Formula & Space group & System & Functional & Remark & Result \\
\hline
InYAl2N4 & P3m1 & Si substituting for Al (site 1 of 2), under +3% of biaxial strain in the (0001) plane (on the ordered crystal's own axes), 1 in 8 & DFT (PBEsol) & - & lattice constant a 3.472 Å; lattice constant c 10.52 Å; mean distance from the doped site to its 4 nearest neighbours 1.837 Å; change in volume per atom -0.752 % \\
monoclinic Na$_{2}$TlAs & P2$_{1}$/m & Na-site Pb (next to 4 As, 5 Na and 3 Tl), sublattice concentration 1/24 & DFT (PBEsol) & - & substitution energy 0.85 eV \\
trigonal Ta$_{2}$Nb & P$\bar{3}$m1 & - & PET-MAD-S 1.6 (machine-learned potential) & - & bulk modulus 125 GPa \\
tetragonal strontium titanium trioxide & I4/mcm & Ti-site As, sublattice concentration 1/8 & r2SCAN meta-GGA & - & substitution energy 7.24 eV \\
ScInGe2O7 & C2 & - & HSE06 hybrid DFT & - & calculated widest gap near the Fermi level 4.768 eV; calculated gap between filled and empty levels 4.768 eV \\
orthorhombic silver sesquioxide (Ag$_{2}$O$_{3}$) & Fdd2 & Ag-site Bi, sublattice concentration 1/12 & r2SCAN meta-GGA & - & substitution energy -2.48 eV \\
tetragonal Ta$_{2}$Ru (001) & I4/mmm & t$_{film}$ = 19.3 Å & vdW-DF2 & - & work function 4.55 eV \\
monoclinic Cd$_{4}$S$_{3}$Se & Pm & - & sX-LDA & - & calculated widest gap near the Fermi level 1.531 eV; calculated gap between filled and empty levels 1.531 eV \\
monoclinic GaAl$_{5}$P$_{3}$As$_{3}$ & Pm & - & HSE06 hybrid DFT & - & calculated widest gap near the Fermi level 2.056 eV; calculated gap between filled and empty levels 2.056 eV \\
triclinic Ga$_{4}$Al$_{6}$P$_{5}$Sb$_{5}$ & P1 & neutral vacant Sb site (site 3 of 5), 40-atom simulation cell & r2SCAN+D4 & doubtful & net spin moment of the cell 0.111 μB; largest spin moment on one atom 0.027 μB \\
rhombohedral BaPdZn$_{2}$ (11$\bar{2}$0) & R3m & t$_{film}$ = 4.4 Å & HSE06 hybrid DFT & doubtful: it includes the strain energy of another functional's geometry & surface energy 0.66 J/m² \\
monoclinic Pd$_{4}$CuSn & C2/m & - & r2SCAN meta-GGA & - & density of states within about 0.4 eV of the Fermi level 0.415 states/eV per atom \\
tetragonal CuTiGe & I4/mmm & Ge-site Bi, sublattice concentration 1/18 & DFT-LDA & - & density of states within about 0.4 eV of the Fermi level 0.429 states/eV per atom \\
tetragonal Ba$_{2}$SrIn & P4/mmm & In-site Sn, 10% Sn doping & DFT (PBEsol) & - & density of states within about 0.4 eV of the Fermi level 1.130 states/eV per atom \\
TaNbMoRh & F-43m & Ir substituting for Rh, 1 in 8 & DFT (PBEsol) & - & density of states within about 0.4 eV of the Fermi level 0.875 states/eV per atom \\
tetragonal CuSn$_{4}$ (101) & P4/nbm & t$_{film}$ = 8.6 Å & DFT-LDA & - & work function 4.12 eV \\
monoclinic strontium disulfide (SrS$_{2}$) & C2/c & neutral vacant Sr site, 24-atom simulation cell & r2SCAN+D3(BJ)-ATM & doubtful: the moment doesn't fit the electron count, so bands are partly filled on this k-mesh & net spin moment of the cell 1.696 μB; largest spin moment on one atom 0.114 μB \\
IrB3 & P63/mmc & neutral B vacancy (6-fold site), 32-atom cell & DFT (PBEsol) & - & density of states within about 0.4 eV of the Fermi level 0.378 states/eV per atom \\
AuCu2AlS4 & I-42m & Zn substituting for Al, 1 in 4 & SOGGA & doubtful: it includes the strain energy of another functional's geometry & substitution energy 1.39 eV \\
triclinic SnGe$_{5}$SeTe$_{5}$ & P1 & Sn-site Ga, sublattice concentration 1/4 & PET-MAD-S 1.6 (machine-learned potential) & - & substitution energy 0.06 eV \\
rhombohedral MgY$_{3}$O & R$\bar{3}$m & Mg-site Cd, sublattice concentration 1/7 & r2SCAN+SOC & doubtful: it includes the strain energy of another functional's geometry & substitution energy -0.71 eV \\
orthorhombic Ti$_{5}$Ru$_{6}$Sb & Immm & neutral vacant Ru site (next to 6 Ru, 1 Sb and 7 Ti), 24-atom simulation cell & HSE06 hybrid DFT & doubtful: the average over energy may be far from the value at the Fermi level itself, and can even change the other way & density of states within about 0.4 eV of the Fermi level 0.084 states/eV per atom \\
Y3Ag2In & P4/mmm & (110) surface, 5.1 Å film & r2SCAN+SOC & doubtful: it includes the strain energy of another functional's geometry & surface energy 1.06 J/m² \\
melilite-type Ba$_{2}$CuGe$_{2}$O$_{7}$ (100) & - & t$_{film}$ = 12.7 Å & PBEsol+U & - & net moment 0.08 μB per atom \\